Relaxed structures from a DFT study of these cases:
- the reaction NiCl2* + CO(g) → NiCl2(CO)* at the added Ni atom (originally bonded to 3 Ni) on Ni(111) with an adatom
- the reaction NiCl2(CO)* → NiCl2(CO)(g) at the added Ni atom (originally bonded to 3 Ni) on Ni(111) with an adatom
- the reaction Ni* + 2 HCl(g) + CO(g) → NiCl2(CO)(g) + H2(g) at the added Ni atom (originally bonded to 3 Ni) on Ni(111) with an adatom
- the etch reaction Ni(s) + 2 HCl(g) + CO(g) → NiCl2(CO)(g) + H2(g) of bulk Ni (Fm-3m)
- the added Ni atom (originally bonded to 3 Ni) carrying 2 Cl on Ni(111) with an adatom
- the added Ni atom (originally bonded to 3 Ni) carrying 2 Cl and 1 CO on Ni(111) with an adatom

They can include metastable forms and reference structures, such as a clean host or a free molecule. Learned potentials proposed many of the starting structures, and made any amorphous part.

A slab (Cl2Ni76, net moment 57.4 μB), relaxed in r2SCAN+rVV10 with the first 25 atoms held:
78
Lattice="12.2514 0 0 6.1257 10.61 0 0 0 25" pbc="T T F"
Ni 1.225 0.707 6
Ni 3.675 0.707 6
Ni 6.126 0.707 6
Ni 8.576 0.707 6
Ni 11.026 0.707 6
Ni 2.45 2.829 6
Ni 4.901 2.829 6
Ni 7.351 2.829 6
Ni 9.801 2.829 6
Ni 12.251 2.829 6
Ni 3.675 4.951 6
Ni 6.126 4.951 6
Ni 8.576 4.951 6
Ni 11.026 4.951 6
Ni 13.477 4.951 6
Ni 4.901 7.073 6
Ni 7.351 7.073 6
Ni 9.801 7.073 6
Ni 12.251 7.073 6
Ni 14.702 7.073 6
Ni 6.126 9.195 6
Ni 8.576 9.195 6
Ni 11.026 9.195 6
Ni 13.477 9.195 6
Ni 15.927 9.195 6
Ni 2.45 1.415 7.967
Ni 4.9 1.416 7.975
Ni 7.354 1.416 7.98
Ni 9.802 1.417 7.977
Ni 12.251 1.417 7.977
Ni 3.68 3.537 7.979
Ni 6.132 3.537 7.979
Ni 8.585 3.544 7.991
Ni 11.012 3.545 7.996
Ni 13.475 3.536 7.977
Ni 9.799 5.647 7.992
Ni 4.916 5.665 7.996
Ni 7.339 5.666 7.979
Ni 12.25 5.657 7.977
Ni 14.705 5.657 7.979
Ni 6.128 7.764 7.996
Ni 8.579 7.775 7.979
Ni 11.027 7.777 7.979
Ni 13.477 7.78 7.976
Ni 15.93 7.779 7.979
Ni 7.353 9.898 7.979
Ni 9.8 9.903 7.975
Ni 12.251 9.903 7.975
Ni 14.702 9.903 7.976
Ni 17.155 9.901 7.98
Ni 7.339 4.226 9.936
Ni 12.272 4.244 9.95
Ni 8.586 6.385 9.936
Ni 0.003 0 9.958
Ni 2.455 0.007 9.955
Ni 4.902 -0.001 9.957
Ni 1.232 2.118 9.952
Ni 3.671 2.115 9.957
Ni 6.12 2.113 9.951
Ni 8.569 2.101 9.956
Ni 11.037 2.103 9.951
Ni 2.451 4.241 9.958
Ni 4.888 4.224 9.954
Ni 11.041 6.382 9.957
Ni 13.479 6.37 9.959
Ni 15.91 6.367 9.952
Ni 7.362 8.509 9.954
Ni 9.807 8.497 9.95
Ni 12.257 8.493 9.957
Ni 14.697 8.491 9.954
Ni 17.142 8.503 9.952
Ni 13.474 10.603 9.958
Ni 15.924 10.606 9.959
Ni 9.809 4.239 10.057
Ni 6.119 6.37 10.064
Ni 8.022 5.27 11.933
Cl 9.853 4.207 12.331
Cl 6.195 6.331 12.333

A slab (Cl2Ni76, net moment 57.4 μB), relaxed in r2SCAN+rVV10 with the first 25 atoms held:
78
Lattice="12.2514 0 0 6.1257 10.61 0 0 0 25" pbc="T T F"
Ni 1.225 0.707 6
Ni 3.675 0.707 6
Ni 6.126 0.707 6
Ni 8.576 0.707 6
Ni 11.026 0.707 6
Ni 2.45 2.829 6
Ni 4.901 2.829 6
Ni 7.351 2.829 6
Ni 9.801 2.829 6
Ni 12.251 2.829 6
Ni 3.675 4.951 6
Ni 6.126 4.951 6
Ni 8.576 4.951 6
Ni 11.026 4.951 6
Ni 13.477 4.951 6
Ni 4.901 7.073 6
Ni 7.351 7.073 6
Ni 9.801 7.073 6
Ni 12.251 7.073 6
Ni 14.702 7.073 6
Ni 6.126 9.195 6
Ni 8.576 9.195 6
Ni 11.026 9.195 6
Ni 13.477 9.195 6
Ni 15.927 9.195 6
Ni 2.45 1.417 7.977
Ni 4.9 1.415 7.968
Ni 7.35 1.416 7.975
Ni 9.804 1.416 7.98
Ni 12.252 1.418 7.977
Ni 3.673 3.536 7.977
Ni 6.13 3.537 7.979
Ni 8.582 3.537 7.979
Ni 11.035 3.544 7.992
Ni 13.462 3.545 7.996
Ni 12.25 5.647 7.992
Ni 4.904 5.657 7.979
Ni 7.367 5.665 7.996
Ni 9.789 5.666 7.98
Ni 14.7 5.657 7.977
Ni 6.128 7.78 7.979
Ni 8.578 7.764 7.995
Ni 11.029 7.776 7.979
Ni 13.477 7.777 7.979
Ni 15.927 7.78 7.976
Ni 7.353 9.901 7.979
Ni 9.803 9.898 7.978
Ni 12.25 9.903 7.975
Ni 14.701 9.903 7.976
Ni 17.152 9.903 7.977
Ni 9.787 4.227 9.935
Ni 11.035 6.385 9.936
Ni 2.453 0.001 9.957
Ni 4.904 0.007 9.956
Ni 7.351 0 9.958
Ni 1.236 2.104 9.95
Ni 3.682 2.119 9.954
Ni 6.121 2.116 9.957
Ni 8.57 2.113 9.951
Ni 11.02 2.101 9.957
Ni 2.471 4.244 9.95
Ni 4.901 4.242 9.958
Ni 7.338 4.224 9.954
Ni 3.677 6.37 9.958
Ni 6.108 6.368 9.952
Ni 13.491 6.382 9.957
Ni 7.34 8.503 9.952
Ni 9.812 8.509 9.954
Ni 12.257 8.497 9.95
Ni 14.706 8.493 9.958
Ni 17.146 8.492 9.955
Ni 15.924 10.604 9.96
Ni 18.374 10.607 9.959
Ni 12.258 4.24 10.058
Ni 8.569 6.37 10.064
Ni 10.447 5.285 11.933
Cl 12.272 4.216 12.332
Cl 8.626 6.352 12.334

A slab (Cl2Ni76, net moment 57.5 μB), relaxed in r2SCAN+rVV10 with the first 25 atoms held:
78
Lattice="12.2514 0 0 6.1257 10.61 0 0 0 25" pbc="T T F"
Ni 1.225 0.707 6
Ni 3.675 0.707 6
Ni 6.126 0.707 6
Ni 8.576 0.707 6
Ni 11.026 0.707 6
Ni 2.45 2.829 6
Ni 4.901 2.829 6
Ni 7.351 2.829 6
Ni 9.801 2.829 6
Ni 12.251 2.829 6
Ni 3.675 4.951 6
Ni 6.126 4.951 6
Ni 8.576 4.951 6
Ni 11.026 4.951 6
Ni 13.477 4.951 6
Ni 4.901 7.073 6
Ni 7.351 7.073 6
Ni 9.801 7.073 6
Ni 12.251 7.073 6
Ni 14.702 7.073 6
Ni 6.126 9.195 6
Ni 8.576 9.195 6
Ni 11.026 9.195 6
Ni 13.477 9.195 6
Ni 15.927 9.195 6
Ni 2.447 1.417 7.982
Ni 4.9 1.412 7.964
Ni 7.351 1.413 7.975
Ni 9.818 1.423 8.007
Ni 12.243 1.42 7.986
Ni 3.675 3.535 7.975
Ni 6.127 3.537 7.977
Ni 8.571 3.532 7.964
Ni 11.026 3.534 7.973
Ni 13.469 3.545 7.988
Ni 12.255 5.648 7.996
Ni 4.905 5.657 7.98
Ni 7.369 5.668 8.003
Ni 9.789 5.67 7.973
Ni 14.703 5.659 7.975
Ni 6.127 7.781 7.979
Ni 8.577 7.767 7.992
Ni 11.029 7.772 7.985
Ni 13.478 7.779 7.975
Ni 15.928 7.781 7.975
Ni 7.353 9.903 7.982
Ni 9.804 9.895 7.98
Ni 12.251 9.9 7.976
Ni 14.703 9.906 7.979
Ni 17.152 9.905 7.979
Ni 1.255 2.108 9.947
Ni 8.554 2.112 9.949
Ni 7.329 4.227 9.95
Ni 9.755 4.235 9.881
Ni 2.473 4.251 9.947
Ni 11.051 6.364 9.949
Ni 4.906 0.005 9.955
Ni 3.688 2.119 9.954
Ni 6.118 2.116 9.956
Ni 11.026 2.125 10.033
Ni 4.9 4.244 9.959
Ni 12.257 4.258 10.009
Ni 3.679 6.372 9.959
Ni 6.11 6.37 9.956
Ni 13.497 6.378 9.963
Ni 7.34 8.501 9.953
Ni 9.813 8.503 9.959
Ni 12.262 8.492 9.951
Ni 14.709 8.491 9.959
Ni 17.148 8.491 9.955
Ni 6.127 10.601 9.958
Ni 8.583 10.608 9.958
Ni 13.476 10.608 9.958
Ni 15.924 10.603 9.965
Ni 8.576 6.375 10.072
Ni 10.545 5.024 11.891
Cl 11.772 3.232 12.092
Cl 9.016 6.453 12.323

A slab (Cl2Ni76, net moment 57.5 μB), relaxed in r2SCAN+rVV10 with the first 25 atoms held:
78
Lattice="12.2514 0 0 6.1257 10.61 0 0 0 25" pbc="T T F"
Ni 1.225 0.707 6
Ni 3.675 0.707 6
Ni 6.126 0.707 6
Ni 8.576 0.707 6
Ni 11.026 0.707 6
Ni 2.45 2.829 6
Ni 4.901 2.829 6
Ni 7.351 2.829 6
Ni 9.801 2.829 6
Ni 12.251 2.829 6
Ni 3.675 4.951 6
Ni 6.126 4.951 6
Ni 8.576 4.951 6
Ni 11.026 4.951 6
Ni 13.477 4.951 6
Ni 4.901 7.073 6
Ni 7.351 7.073 6
Ni 9.801 7.073 6
Ni 12.251 7.073 6
Ni 14.702 7.073 6
Ni 6.126 9.195 6
Ni 8.576 9.195 6
Ni 11.026 9.195 6
Ni 13.477 9.195 6
Ni 15.927 9.195 6
Ni 2.45 1.417 7.976
Ni 4.903 1.416 7.964
Ni 7.356 1.422 7.981
Ni 9.812 1.423 7.993
Ni 12.235 1.426 8.004
Ni 3.677 3.538 7.975
Ni 6.129 3.537 7.976
Ni 8.581 3.543 7.985
Ni 11.022 3.52 7.972
Ni 13.483 3.535 7.964
Ni 4.897 5.658 7.978
Ni 7.352 5.661 7.975
Ni 9.81 5.666 7.997
Ni 12.255 5.66 7.974
Ni 14.686 5.669 8.007
Ni 6.124 7.782 7.975
Ni 8.574 7.783 7.975
Ni 11.023 7.769 7.987
Ni 13.478 7.771 7.986
Ni 15.926 7.781 7.978
Ni 7.349 9.908 7.98
Ni 9.803 9.903 7.974
Ni 12.252 9.899 7.982
Ni 14.701 9.905 7.982
Ni 17.151 9.905 7.98
Ni 1.252 2.113 9.949
Ni 2.469 4.231 9.95
Ni 12.282 4.208 9.881
Ni 9.79 4.267 9.947
Ni 9.784 8.504 9.946
Ni 12.25 8.519 9.946
Ni 2.453 0.001 9.956
Ni 4.898 0.012 9.952
Ni 7.348 0.007 9.959
Ni 3.686 2.12 9.956
Ni 6.119 2.126 9.956
Ni 8.558 2.124 9.96
Ni 4.904 4.246 9.958
Ni 7.344 4.251 9.951
Ni 3.684 6.368 9.963
Ni 6.12 6.372 9.958
Ni 8.556 6.378 9.962
Ni 11.011 6.365 10.011
Ni 13.475 6.364 10.034
Ni 4.901 8.486 9.956
Ni 7.345 8.49 9.959
Ni 14.711 8.495 9.957
Ni 6.132 10.597 9.957
Ni 15.921 10.595 9.955
Ni 11.019 2.117 10.072
Ni 11.2 4.498 11.891
Cl 12.145 6.454 12.094
Cl 10.707 2.46 12.321

A slab (Cl2Ni76, net moment 57.5 μB), relaxed in r2SCAN+rVV10 with the first 25 atoms held:
78
Lattice="12.2514 0 0 6.1257 10.61 0 0 0 25" pbc="T T F"
Ni 1.225 0.707 6
Ni 3.675 0.707 6
Ni 6.126 0.707 6
Ni 8.576 0.707 6
Ni 11.026 0.707 6
Ni 2.45 2.829 6
Ni 4.901 2.829 6
Ni 7.351 2.829 6
Ni 9.801 2.829 6
Ni 12.251 2.829 6
Ni 3.675 4.951 6
Ni 6.126 4.951 6
Ni 8.576 4.951 6
Ni 11.026 4.951 6
Ni 13.477 4.951 6
Ni 4.901 7.073 6
Ni 7.351 7.073 6
Ni 9.801 7.073 6
Ni 12.251 7.073 6
Ni 14.702 7.073 6
Ni 6.126 9.195 6
Ni 8.576 9.195 6
Ni 11.026 9.195 6
Ni 13.477 9.195 6
Ni 15.927 9.195 6
Ni 2.444 1.419 7.981
Ni 4.898 1.413 7.964
Ni 7.351 1.413 7.976
Ni 9.817 1.423 8.003
Ni 12.239 1.42 7.992
Ni 3.672 3.534 7.976
Ni 6.124 3.535 7.975
Ni 8.569 3.532 7.963
Ni 11.029 3.518 7.972
Ni 13.47 3.54 7.985
Ni 4.903 5.656 7.978
Ni 7.366 5.667 8.008
Ni 9.798 5.657 7.975
Ni 12.243 5.664 7.996
Ni 14.7 5.658 7.975
Ni 6.127 7.779 7.978
Ni 8.575 7.768 7.986
Ni 11.029 7.767 7.988
Ni 13.477 7.78 7.975
Ni 15.927 7.779 7.975
Ni 7.351 9.903 7.982
Ni 9.801 9.896 7.982
Ni 12.249 9.901 7.974
Ni 14.702 9.904 7.98
Ni 17.152 9.902 7.979
Ni 8.548 2.108 9.949
Ni 7.331 4.227 9.949
Ni 9.768 4.204 9.881
Ni 12.262 4.262 9.948
Ni 9.803 8.515 9.947
Ni 12.268 8.499 9.946
Ni 2.452 0.001 9.959
Ni 4.903 0.006 9.953
Ni 1.243 2.119 9.959
Ni 3.682 2.119 9.957
Ni 6.115 2.115 9.955
Ni 2.457 4.245 9.951
Ni 4.897 4.241 9.957
Ni 3.68 6.365 9.959
Ni 6.117 6.364 9.963
Ni 8.578 6.361 10.035
Ni 11.041 6.36 10.012
Ni 13.496 6.373 9.961
Ni 4.898 8.48 9.955
Ni 7.341 8.49 9.958
Ni 14.707 8.484 9.96
Ni 6.13 10.59 9.953
Ni 13.474 10.606 9.957
Ni 15.92 10.592 9.956
Ni 11.033 2.113 10.072
Ni 10.851 4.489 11.888
Cl 9.907 6.447 12.092
Cl 11.335 2.451 12.322

A slab (CCl2Ni76O, net moment 57 μB), relaxed in r2SCAN+rVV10 with the first 25 atoms held:
80
Lattice="12.2514 0 0 6.1257 10.61 0 0 0 25" pbc="T T F"
Ni 1.225 0.707 6
Ni 3.675 0.707 6
Ni 6.126 0.707 6
Ni 8.576 0.707 6
Ni 11.026 0.707 6
Ni 2.45 2.829 6
Ni 4.901 2.829 6
Ni 7.351 2.829 6
Ni 9.801 2.829 6
Ni 12.251 2.829 6
Ni 3.675 4.951 6
Ni 6.126 4.951 6
Ni 8.576 4.951 6
Ni 11.026 4.951 6
Ni 13.477 4.951 6
Ni 4.901 7.073 6
Ni 7.351 7.073 6
Ni 9.801 7.073 6
Ni 12.251 7.073 6
Ni 14.702 7.073 6
Ni 6.126 9.195 6
Ni 8.576 9.195 6
Ni 11.026 9.195 6
Ni 13.477 9.195 6
Ni 15.927 9.195 6
Ni 2.448 1.418 7.975
Ni 4.903 1.417 7.962
Ni 7.354 1.418 7.978
Ni 9.818 1.424 7.994
Ni 12.239 1.427 8
Ni 3.677 3.538 7.978
Ni 6.143 3.544 8.003
Ni 8.558 3.531 7.953
Ni 11.046 3.522 7.962
Ni 13.464 3.545 7.996
Ni 4.904 5.658 7.98
Ni 7.358 5.66 7.987
Ni 9.802 5.684 7.958
Ni 12.257 5.663 7.977
Ni 14.696 5.666 7.992
Ni 6.129 7.783 7.978
Ni 8.582 7.764 8.003
Ni 11.026 7.763 7.999
Ni 13.479 7.773 7.992
Ni 15.928 7.782 7.974
Ni 7.354 9.905 7.98
Ni 9.802 9.899 7.973
Ni 12.25 9.9 7.976
Ni 14.703 9.907 7.98
Ni 17.156 9.907 7.976
Ni 9.778 4.214 9.782
Ni 8.556 2.097 9.949
Ni 2.483 4.229 9.945
Ni 12.25 8.523 9.945
Ni 2.455 0.004 9.958
Ni 4.899 0.009 9.954
Ni 1.246 2.117 9.959
Ni 3.684 2.117 9.954
Ni 6.114 2.113 9.961
Ni 4.896 4.244 9.959
Ni 7.345 4.242 10.025
Ni 12.266 4.25 10.024
Ni 3.697 6.376 9.958
Ni 6.106 6.384 9.951
Ni 8.574 6.379 10.038
Ni 11.029 6.371 10.044
Ni 13.523 6.393 10.031
Ni 4.905 8.494 9.956
Ni 7.349 8.502 9.956
Ni 9.804 8.509 9.962
Ni 14.72 8.505 9.957
Ni 6.135 10.602 9.956
Ni 13.473 10.607 9.956
Ni 15.928 10.596 9.959
Ni 11.028 2.119 10.079
C 12.155 5.661 11.456
Ni 10.643 4.669 11.824
Cl 8.362 5.223 12.043
O 13.037 6.142 12.143
Cl 10.6 2.48 12.297

A slab (CCl2Ni76O, net moment 57.1 μB), relaxed in r2SCAN+rVV10 with the first 25 atoms held:
80
Lattice="12.2514 0 0 6.1257 10.61 0 0 0 25" pbc="T T F"
Ni 1.225 0.707 6
Ni 3.675 0.707 6
Ni 6.126 0.707 6
Ni 8.576 0.707 6
Ni 11.026 0.707 6
Ni 2.45 2.829 6
Ni 4.901 2.829 6
Ni 7.351 2.829 6
Ni 9.801 2.829 6
Ni 12.251 2.829 6
Ni 3.675 4.951 6
Ni 6.126 4.951 6
Ni 8.576 4.951 6
Ni 11.026 4.951 6
Ni 13.477 4.951 6
Ni 4.901 7.073 6
Ni 7.351 7.073 6
Ni 9.801 7.073 6
Ni 12.251 7.073 6
Ni 14.702 7.073 6
Ni 6.126 9.195 6
Ni 8.576 9.195 6
Ni 11.026 9.195 6
Ni 13.477 9.195 6
Ni 15.927 9.195 6
Ni 8.561 3.528 7.932
Ni 11.044 3.525 7.945
Ni 9.799 5.681 7.945
Ni 2.447 1.415 7.972
Ni 4.916 1.424 7.994
Ni 7.357 1.421 7.995
Ni 9.799 1.423 8.017
Ni 12.234 1.415 7.986
Ni 3.676 3.535 7.98
Ni 6.134 3.539 7.995
Ni 13.467 3.542 7.987
Ni 4.901 5.657 7.978
Ni 7.357 5.653 8.017
Ni 12.24 5.651 8.026
Ni 14.699 5.657 7.978
Ni 6.124 7.778 7.979
Ni 8.568 7.765 7.987
Ni 11.027 7.771 7.987
Ni 13.474 7.779 7.979
Ni 15.925 7.78 7.97
Ni 7.35 9.902 7.976
Ni 9.8 9.899 7.971
Ni 12.251 9.904 7.98
Ni 14.7 9.904 7.978
Ni 17.149 9.902 7.979
Ni 9.82 4.256 9.75
Ni 1.248 2.103 9.948
Ni 4.874 4.262 9.948
Ni 9.797 8.516 9.949
Ni 13.479 10.578 9.948
Ni 3.658 2.118 9.954
Ni 6.086 2.099 10.04
Ni 8.576 2.129 10.047
Ni 11.035 2.113 10.033
Ni 2.452 4.247 9.958
Ni 7.357 4.239 10.046
Ni 12.253 4.227 10.028
Ni 6.105 6.372 9.961
Ni 8.574 6.379 10.036
Ni 11.013 6.379 10.022
Ni 13.483 6.37 9.97
Ni 15.918 6.372 9.96
Ni 7.336 8.496 9.951
Ni 12.255 8.488 9.958
Ni 14.703 8.477 9.96
Ni 17.142 8.482 9.961
Ni 6.125 10.593 9.951
Ni 8.572 10.608 9.954
Ni 11.014 10.597 9.953
Ni 15.922 10.589 9.961
C 7.474 2.897 11.472
Ni 9.062 3.82 11.814
Cl 11.258 3.114 12.101
Cl 9.511 6.068 12.117
O 6.619 2.404 12.181
